Calculated properties

bare GaAs(110) surface with no adsorbates, band of the antisymmetric deformation of CH3 bonded to N (3 modes per cell) at the reacting site after the step SiMe3(NMe2) → SiMe3* + NMe2*, 1.4 nm² cell
functional: r²SCAN+rVV10
remark: the product may have lower forms
min. harmonic freq. in the band: 1462 cm^-1
harmonic frequency ω of the band's highest-frequency mode: 1503 cm^-1

amorphous InGaZnO4, Zn atom (bonded to 5 O; 2.86 Å from the defect) at an O vacancy with one H 2.7 Å away (charge -1; as H on metal; the missing O was bonded to 1 In and 2 Zn; the metals nearest to the vacant site are Zn at 1.2 Å, Zn at 1.8 Å, In at 2.3 Å, Ga at 2.9 Å and Ga at 2.9 Å)
functional: LAK on r²SCAN geometries
remark: such values missed their lab check; a learned potential made the glass; metals trap two of the electrons, and in HSE06 such forms are almost never as stable as charge +1
zinc-67 quadrupolar coupling C_Q: -14.3 MHz

Ru (space group P63/mmc), W-H pair (W on Ru's site and interstitial H), 96-site supercell, 3.32 Å apart, sharing 3 host neighbours, H beside 6 Ru
functional: r2SCAN meta-GGA
remark: not checked against measurements
binding energy Eb (positive values indicate an attractive interaction): 0.022 eV

o-Hf0.5Zr0.5O2 (Pca2₁, polar) with 1.56% of O sites vacant and uncompensated, (001) film at +2% biaxial strain, one quasi-random Hf16Zr16O63 cell, uniform polarization reversal with oxygen crossing the cation planes, through Pbcm
functional: DFT-LDA
remark: not checked against measurements
energy barrier for polarization reversal: 123.6 meV per formula unit
E_reversed − E_initial (dopants fixed in place): -0.2 meV per formula unit
½ΔP on switching, c-axis component: 66.5 μC cm⁻²

amorphous indium-gallium oxide (2:1 In:Ga), In atom (bonded to 5 O; 3.81 Å from the defect) at interstitial H (charge +1; as a hydroxyl; nearest metals In at 2.6 Å, Ga at 2.6 Å, In at 2.7 Å, In at 2.8 Å and In at 3.5 Å)
functional: r2SCAN meta-GGA
remark: not checked against measurements; a learned potential made the glass; without the cell's charged background, about 0.2 eV higher per unit of positive charge; with the core hole its sign may differ
initial-state In 1s core-level shift (CLS) from the mean In binding energy in the defect-free film: -0.03 eV
initial-state In 1s core-level binding energy shift relative to the same atom in the defect-free structure: -0.04 eV

low-cristobalite SiO2(101) (single-silanol coverage: 4.9 nm⁻²), band of the symmetric Hf-O stretch of O bonded to two Hf (mixed with the Hf-N stretch of N bonded to two C and Hf; Hf-O stretch of OH bonded to two Hf; one mode per cell) at the reacting site after the step Hf-O-H* + Hf(NMe2)4 → Hf-O-Hf(NMe2)3* + HNMe2 (earlier: HfCl4 binds at O-H and loses Cl as HCl, then H2O replaces the grafted group's Cl with OH, releasing HCl (three times)), 1.6 nm² cell
functional: rev-vdW-DF2
remark: the product may have lower forms
average bond length for the stretching mode: 1.993 Å

Ta(110) with a terrace Cl coverage of 3.3 nm⁻², etch step *TaCl2 + *Cl → TaCl3(g) (the Ta is an adatom, and takes Cl from the terrace), 1.23 nm² cell
functional: rev-vdW-DF2//r²SCAN+rVV10
remark: not checked against measurements
ΔE_rxn with the product adsorbed in its lowest-energy form found: 0.30 eV

purple plague (AuAl2) (space group Fm-3m), Os_{Al}, rich limits set by the pure elements or spontaneous vacancies, ignoring other compounds
functional: r2SCAN meta-GGA
remark: not checked against measurements
Os impurity formation energy in the Au-rich limit, referenced to bulk Os: 2.34 eV
Os impurity formation energy in the Al-rich limit, referenced to bulk Os: 3.07 eV

transition state for the gas-phase protolysis reaction TaH2(CH3O)3 + H2 → TaH3(CH3O)2 + CH3OH, singlet path
functional: ωB97X-D3(BJ)
unsigned imaginary frequency νi: 1166 cm^-1
Ta···H separation in the additional bonding contact between the reactants: 2.01 Å
MBO(Ta–H) for the additional bond between reactants 1 and 2: 0.23
Hirshfeld partial charge summed over the first reactant's atoms: -0.01 e

amorphous In-Ga-Zn oxide (In:Ga:Zn = 3:2:1), In atom (neighbours O at 2.05, 2.08, 2.09, 2.13 and 2.61 Å; nearest metal Ga at 3.18 Å; 2.47 Å from the defect) at an O vacancy (charge +2; the missing O was bonded to 2 In, 1 Ga and 1 Zn; nearest metals In at 2.5 Å, Zn at 2.5 Å, In at 2.6 Å, Ga at 3.1 Å and Ga at 3.1 Å)
functional: r2SCAN meta-GGA
remark: such values missed their lab check, which had only other elements; a learned potential made the glass
¹¹⁵In quadrupole coupling C_Q (eQV_zz/h): -252 MHz
asymmetry ηQ of the quadrupole coupling tensor: 0.45

atomic H adsorbed on Si-terminated Mo3Si(110) precovered with 17.7 F per nm², 1.35 nm² cell
functional: rev-vdW-DF2
remark: this method missed its lab check on clean surfaces; the surface itself rearranges
formation energy relative to H2(g): 0.08 eV
change in adsorbate binding energy from the clean surface (positive = weakened, negative = strengthened): 0.16 eV

clean nickel (111) surface, ordered monolayer of the alcohol C4H10O (R-OH → RO* + ½ H2, R = butyl), 4.81 molecules per nm², 1 per cell
functional: rev-vdW-DF2
remark: this kind of calculation missed its lab check; such tilts were far too large
chain tilt angle from the surface normal: 42 °

Au adatom on Al(100)
functional: GGA-PBEsol
remark: the same calculation in r2SCAN+rVV10 missed its lab check on metal adatoms
adatom adsorption energy E_ads (gas-phase atom as zero, negative if bound): -4.491 eV

gas-phase dissociative ionization e⁻ + Fe(dmbd)(CO)3 → Fe(dmbd)(CO)2⁺ + CO + 2 e⁻, dmbd: 2,3-dimethylbutadiene
functional: B2GP-PLYP-D3(BJ)//ωB97X-D3(BJ)
remark: not checked against measurements; the double hybrid and the other functionals disagree; a ground state's spin is unsure
0 K thermochemical limit for the reaction: 9.71 eV

monoclinic hafnium oxide (space group P2_1/c), Mg_{Hf}-Li_{i} pair, charge 0, spin 1/2, about C1 symmetry, nucleus: O with 1 Li at 2.01 Å, 2 Hf at 2.03 to 2.13 Å and 1 Mg at 2.07 Å, 2.68 Å from the atom with the most spin
functional: r²SCAN on HSE06 geometries
remark: this charge is never the stable one
atomic spin population (Voronoi partitioning): 0.058 electrons

thermal ALD of rhodium on Rh(100) with [RhCl(CO)2]2 as the precursor and N2H4 as the co-reactant, doses: 10 Pa for 2 s then 100 Pa for 10 s, with 5 s purges
functional: a mean-field microkinetic model on rev-vdW-DF2 (worse than guessing on published processes)
remark: this model missed its lab check; depends on steps whose barriers are unknown; the model has no sink for the precursor's carbon, so any that stays limits growth; self-limited growth
net GPC (Rh, 100 °C): 2.7 atoms/nm²
net GPC (Rh, 200 °C): 5.3 atoms/nm²

2H-aluminum nitride, Ti_{Al}-Zr_{Al} pair, charge -2, atom: Ti with 4 N at 2.05 to 2.10 Å and 1 Zr at 2.60 Å, part of the defect
functional: r2SCAN meta-GGA
Ti Bader charge q (ground state): 1.35 e

SiH2I on the CH2CHCH2-modified CoSi2(111) slab (silicon termination, initial CH2CHCH2 surface density 6.3 per nm²), 1.12 nm² cell
functional: optB88-vdW//rev-vdW-DF2
remark: the same calculation in rev-vdW-DF2 missed its lab check on clean surfaces; the surface itself rearranges; the layer rearranges into a higher form than its reference, and a lower one may exist; the search may have missed a lower arrangement of the layer
formation energy (gas-phase references: SiH4, HI, H2): 0.21 eV
change in adsorbate binding energy from the clean surface (positive = weakened, negative = strengthened): 1.97 eV

cubic boron nitride, Si_{B}-V_{B} pair, charge -1, spin 1/2, about Cs symmetry, nucleus: N with 3 B at 1.52 Å, with the most spin
functional: HSE06 hybrid DFT
site-projected net spin of p character (PAW sphere): 0.506 electrons

β-Ga2O3 (space group C2/m), C on O's site next to Mg on Ga's site, charge 0, spin 1/2, on the O site with 3 Ga at a mean 1.91 Å and the Ga site with 6 O at a mean 2.00 Å, about C1 symmetry, nucleus: Ga with 5 O at 1.97 to 2.08 Å and 1 C at 2.02 Å, 2.02 Å from the atom with the most spin
functional: DD-PBE0 on HSE06 geometries
⁶⁹Ga quadrupole coupling constant: -31.7 MHz
atomic spin population (Voronoi partitioning): 0.009 electrons

tungstenite (tungsten disulfide) (space group P6_3/mmc), Mo_{W}-H_{i} pair, 2H polytype, at the measured lattice, charge +1, Cs symmetry, atom: the defect's H, with 3 W as neighbours
functional: r2SCAN meta-GGA
Einstein frequency along the stiffest axis (all other atoms fixed): 1587 cm^-1
ν̃_E (intermediate-stiffness axis, all other atoms fixed): 1581 cm^-1
lowest principal Einstein frequency of the atom with the rest of the lattice held fixed: 732 cm^-1

bare 4H-SiC(11-20), O atom (in C2H3O2; bonded to C, and to Si of the surface; one of 2 alike) of reacted acetic acid (split into C2H3O2 (on C and Si) and H (on C)), coverage 0.93 per nm²
functional: r²SCAN ΔSCF on r²SCAN+rVV10 geometries
remark: not checked against measurements; other products may be lower
O 1s BE shift (reference: O attached to C in AcOH vapor): -1.59 eV
O 1s binding-energy shift excluding final-state relaxation, relative to O bound to C in gaseous AcOH: 0.77 eV
final-state component ΔE_final of the O 1s shift from O bonded to C in AcOH gas: -2.36 eV

a-InGaZnO (In:Ga:Zn = 10:1:1), In atom (with a share of the trapped electrons; neighbours O at 2.12, 2.12 and 2.14 Å; nearest metal Ga at 2.69 Å; 2.64 Å from the defect) at interstitial H (charge -1; as a hydroxyl; nearest metals In at 2.6 Å, In at 2.6 Å, In at 2.8 Å, In at 2.9 Å and Zn at 2.9 Å)
functional: r2SCAN meta-GGA
remark: such values missed their lab check, which had only other elements; a learned potential made the glass; metals trap two of the electrons, and in HSE06 such forms are almost never as stable as charge +1; includes a lasting rearrangement of the glass
¹¹⁵In quadrupole coupling C_Q (eQV_zz/h): 245 MHz
asymmetry ηQ of the quadrupole coupling tensor: 0.65

bixbyite In2O3 (space group Ia-3), Zr on In's site next to interstitial F, charge +1, spin 1/2, on the In site with 6 O at a mean 2.19 Å, about C1 symmetry, nucleus: In with 6 O at 2.11 to 2.22 Å, 4.67 Å from the atom with the most spin
functional: PBEsol on HSE06 geometries
remark: a lower, rearranged state exists; the isotropic part lacks core polarization
¹¹⁵In isotropic hyperfine constant: -25.4 MHz
axial hyperfine parameter b for indium-115 (with A∥ = a + 2b): 1.60 MHz

sphalerite-type ZnS(110) with one H2S for each top-layer Zn, one third of them dissociated into SH and H, surface S atom (bonded to Zn, and to W of the adsorbate; accepting 2 H bonds from S; 0.2 Å below the adsorbate-free surface's top heavy atom) beside the adsorbed product of the step S-H* + WF6 → S-WF5* + HF, coverage 0.82 per nm²
functional: HSE06 ΔSCF on r²SCAN+rVV10 geometries
remark: its lab check passed, but had no case like this; the surface is metastable, as it has a lower form; the product may have lower forms; less sure, as electrons probably drifted into a level that the hole pulls down
S 2p3/2 BE (vs. E_vac of the adsorbate-free surface, one-point calibration to experiment): 166.75 eV
S 2p3/2 core-level shift with respect to the substrate line: 0.39 eV

gaseous CoCl3, name: cobalt trichloride
functional: binary-encounter-Bethe (BEB) theory on G0W0 levels//ωB97X-D3(BJ)
remark: not checked against measurements
peak electron-impact total ionization cross section (TICS): 12.7 Å²
electron ionization (EI) cross-section peak energy: 78 eV

Mo((CH3)3CN)2(N(CH3)2)2* → Mo((CH3)3CN)(N(CH3)2)2* + (CH3)3CN* on Mo(321) at an H precoverage of 7.8 nm⁻², 1.67 nm² cell
functional: r²SCAN+rVV10//rev-vdW-DF2
remark: the same calculation in rev-vdW-DF2 missed its lab check on clean surfaces' barriers; the clean surface's value is doubtful
transition-state destabilisation relative to the clean surface, both energies referenced to the gas (positive = less stable): 0.67 eV

amorphous indium-gallium oxide (1:1 In:Ga), O atom (bonded to 3 In at 2.04 to 2.07 Å), defect-free, quenched sample 5
functional: HSE06 on r²SCAN geometries
remark: such values missed their lab check; a learned potential made the glass
nuclear quadrupole coupling constant C_Q of ¹⁷O: 4.77 MHz

Si(111)(2×2) + 2.6 F/nm², adsorbed on the bare adatom–rest-atom surface, 1.53 nm² cell
functional: HSE06//r²SCAN+rVV10
remark: a rebuilt layer, which a real surface needn't reach; r2SCAN+rVV10 missed its lab check on level shifts
shift of the vacuum level from the unmodified surface, relative to the potential deep in the slab: 0.48 eV

amorphous In-Ga-Zn oxide (In:Ga:Zn = 5:1:3), O atom (of a hydroxyl; neighbours Zn at 2.02 Å (which has 5 O), In at 2.17 Å (5 O), In at 2.54 Å (6 O); H at 1.007 Å; 1.01 Å from the defect) at interstitial H (charge -1; as a hydroxyl; nearest metals Zn at 2.3 Å, In at 2.6 Å, Ga at 2.8 Å, In at 2.9 Å and Zn at 3.0 Å)
functional: LAK on r²SCAN geometries
remark: such values missed their lab check; a learned potential made the glass; it may ionize in a larger cell; metals trap two of the electrons, and in HSE06 such forms are almost never as stable as charge +1
nuclear quadrupole coupling constant C_Q of ¹⁷O: -4.18 MHz
asymmetry ηQ of the quadrupole coupling tensor: 0.35

Ga vacancy near the SiO2/GaN(1-100) interface, 4.3 Å into the GaN from interface 2, at a site bonded to 4 N
functional: HSE06 hybrid DFT
remark: one site in one model; a metastable level; the defect moves or rebonds away from this site; this method missed its lab check; includes rebonding
ε_vert(+1→0) − E_VBM(GaN): 3.48 eV
reorganization energy in the final charge state, q = +1 → 0: 2.58 eV
ε_vert(0→+1) − E_VBM(GaN): 0.13 eV
reorganization energy in the final charge state, q = 0 → +1: 0.77 eV
mass-weighted atomic displacement on charge capture or emission, ΔQ (+1/0): 13.2 amu^½ Å

gaseous SnMeBr, name: bromo(methyl)tin
functional: G0W0@ωB97X-D3(BJ)//ωB97X-D3(BJ)
EB of occupied level 1 (numbered from the HOMO, degenerate levels grouped): 8.8 eV